Calculated properties

When the Ta-H pair (Ta_Hf–H_i) in monoclinic HfO2 (q = -1, point group C1) is calculated with DFT (r2SCAN), the hydrogen–tantalum bond distance in the defect center is 1.792 Å and the total spin magnetic moment is 1 μ_B.